Formula & Space group & Case & Method & Remark & Result & measured \\
\hline
Zr2Ir3Cd2 & R-3m & - & HSEsol & - & DOS near E_F (about ±0.2 eV) 0.391 states/eV per atom & - \\
Pt3Ba & #166 & [11-20] axis strained uniaxially by -1.5% & r2SCAN & - & DOS near E_F (about ±0.2 eV) 0.524 states/eV per atom; mean Fermi velocity ⟨v_F⟩ 6.003 10⁵ m/s; elastic strain energy 3.856 meV/atom; uniaxial stress (tension positive) -3.403 GPa & - \\
LaGe5 & #71 & under biaxial strain of +2.25% in the (100) plane & PBEsol & - & DOS near E_F (about ±0.2 eV) 0.439 states/eV per atom; elastic strain energy 8.552 meV/atom; average in-plane stress (σ_xx + σ_yy)/2 (tensile > 0) 2.913 GPa & - \\
delafossite CoPdO2 & - & under biaxial strain of -1.6% in the (10-10) plane & r2SCAN & - & DOS near E_F (about ±0.2 eV) 0.113 states/eV per atom; elastic strain energy 8.292 meV/atom; average in-plane stress (σ_xx + σ_yy)/2 (tensile > 0) -8.474 GPa & - \\
SnMnCu2SSe3 & #8 & - & vdW-DF & - & DOS near E_F (about ±0.2 eV) 0.098 states/eV per atom; spin polarization around the Fermi energy 21.09 %; maximum spin magnetic moment on a single atom 4.307 μ_B & - \\
Pd5Ti3 & #123 & +1.6% biaxial (110) strain at constant perpendicular cell length & PBEsol & - & DOS near E_F (about ±0.2 eV) 0.706 states/eV per atom; elastic strain energy 9.957 meV/atom; average in-plane stress (σ_xx + σ_yy)/2 (tensile > 0) 6.258 GPa & - \\
CdPt2Sr2 & #71 & - & rev-vdW-DF2 & - & DOS near E_F (about ±0.2 eV) 0.438 states/eV per atom & - \\
AuRhCu2 & P4/mmm & - & vdW-DF-cx & - & DOS near E_F (about ±0.2 eV) 0.756 states/eV per atom; mean Fermi velocity ⟨v_F⟩ 3.428 10⁵ m/s & - \\
RhIrW2 & #65 & - & LDA & - & DOS near E_F (about ±0.2 eV) 0.477 states/eV per atom; mean Fermi velocity ⟨v_F⟩ 6.882 10⁵ m/s & - \\
Ta2AuMg & P4/mmm & - & HSE06 & - & DOS near E_F (about ±0.2 eV) 0.521 states/eV per atom; mean Fermi velocity ⟨v_F⟩ 6.188 10⁵ m/s; arithmetic mean of the Voigt and Reuss shear moduli 58.16 GPa; Hill-averaged Young's modulus 153.3 GPa; elastic constant C11 266.8 GPa; elastic constant C12 68.54 GPa & - \\
hcp Cd & #194 & - & optB86b-vdW & - & DOS near E_F (about ±0.2 eV) 0.245 states/eV per atom; mean Fermi velocity ⟨v_F⟩ 13.26 10⁵ m/s; direction-averaged Drude plasma frequency 7.850 eV; Drude plasma frequency for light polarized in the basal plane 7.641 eV; c-axis Drude plasma frequency 8.251 eV; directionally averaged resistivity–mean free path product 12.36 10⁻¹⁶ Ω m² & - \\
Al4NP2Sb & #156 & - & PBEsol & - & DOS near E_F (about ±0.2 eV) 0.124 states/eV per atom; arithmetic mean of the Voigt and Reuss shear moduli 20.56 GPa; Hill-averaged Young's modulus 56.85 GPa; elastic constant C11 94.34 GPa; elastic constant C12 74.20 GPa; elastic constant C13 59.08 GPa & - \\
PbNi2Sc & #225 & - & LDA & - & DOS near E_F (about ±0.2 eV) 0.638 states/eV per atom; mean Fermi velocity ⟨v_F⟩ 4.017 10⁵ m/s & - \\
Mo & #229 & [110] axis strained uniaxially by -0.5% & HLE17 & - & DOS near E_F (about ±0.2 eV) 0.739 states/eV per atom; mean Fermi velocity ⟨v_F⟩ 7.639 10⁵ m/s & - \\
MgSn2 & P-62m & - & OFR2 & doubtful & DOS near E_F (about ±0.2 eV) 0.472 states/eV per atom & - \\
Ru2PtPd & P4/mmm & - & LDA & - & DOS near E_F (about ±0.2 eV) 1.461 states/eV per atom; mean Fermi velocity ⟨v_F⟩ 3.791 10⁵ m/s & - \\
Pb2FeMnLa & #119 & - & HSE03 & not the ground state & DOS near E_F (about ±0.2 eV) 0.403 states/eV per atom; spin polarization around the Fermi energy -29.31 %; maximum spin magnetic moment on a single atom 4.404 μ_B & - \\
NiCuSb2 & P-3m1 & - & rSCAN & - & DOS near E_F (about ±0.2 eV) 0.342 states/eV per atom; mean Fermi velocity ⟨v_F⟩ 7.878 10⁵ m/s & - \\
MoMnTa8 & #2 & at 5 GPa & PBEsol & - & DOS near E_F (about ±0.2 eV) 0.895 states/eV per atom & - \\
Co3La2Ge & #166 & - & rSCAN & - & DOS near E_F (about ±0.2 eV) 0.671 states/eV per atom & - \\
RuTi2Hf2 & #166 & - & LDA (VWN) & - & DOS near E_F (about ±0.2 eV) 0.751 states/eV per atom & - \\
Ti3MoSi2Ge2 & Pmm2 & - & SCAN+rVV10 & - & DOS near E_F (about ±0.2 eV) 0.471 states/eV per atom & - \\
Mo2BC & #38 & - & PBEsol & - & DOS near E_F (about ±0.2 eV) 0.482 states/eV per atom; mean Fermi velocity ⟨v_F⟩ 6.052 10⁵ m/s; arithmetic mean of the Voigt and Reuss shear moduli 137.5 GPa; Hill-averaged Young's modulus 363.9 GPa; Poisson's ratio (Hill) 0.323; speed of sound (longitudinal, polycrystalline) 7.640 km s⁻¹ & Mo2BC (orthorhombic, Cmcm): Young's modulus = 460 GPa \\
ZrPtZn & P-62m & on the lattice of ZrPtAl & WC & - & DOS near E_F (about ±0.2 eV) 0.699 states/eV per atom & - \\
ZnAu2Sn & Fm-3m & - & WC & - & DOS near E_F (about ±0.2 eV) 0.401 states/eV per atom; mean Fermi velocity ⟨v_F⟩ 11.27 10⁵ m/s & - \\
orthorhombic RuB2 & - & - & HISS & - & DOS near E_F (about ±0.2 eV) 0.102 states/eV per atom & - \\
Zn2InGa & P4/mmm & - & rVV10 & doubtful: it relaxed to a cell whose proportions differ from the given one's by over 8% & DOS near E_F (about ±0.2 eV) 0.420 states/eV per atom; mean Fermi velocity ⟨v_F⟩ 11.34 10⁵ m/s & - \\
InPd2Au & #123 & - & PBEsol & - & DOS near E_F (about ±0.2 eV) 0.178 states/eV per atom; mean Fermi velocity ⟨v_F⟩ 6.397 10⁵ m/s; arithmetic mean of the Voigt and Reuss shear moduli 63.00 GPa; Hill-averaged Young's modulus 168.0 GPa; elastic constant C11 232.4 GPa; elastic constant C12 123.2 GPa & - \\
SnZr6Mg & #187 & - & LDA & - & DOS near E_F (about ±0.2 eV) 0.758 states/eV per atom & - \\
AlZn3La2 & #8 & in the Y2Zn3Al lattice & SG4 & - & DOS near E_F (about ±0.2 eV) 0.658 states/eV per atom & - \\
Ni2FeMn3 & #123 & under biaxial strain of -3% in the (110) plane & BLYP & doubtful: the cells may be in different spin or electronic states, so their differences needn't come from the stated change & DOS near E_F (about ±0.2 eV) 0.898 states/eV per atom; spin polarization around the Fermi energy 11.82 %; maximum spin magnetic moment on a single atom 3.351 μ_B & - \\
ZnNi7 & #225 & - & OFR2 & - & DOS near E_F (about ±0.2 eV) 1.121 states/eV per atom; spin polarization around the Fermi energy -65.55 %; maximum spin magnetic moment on a single atom 0.522 μ_B & - \\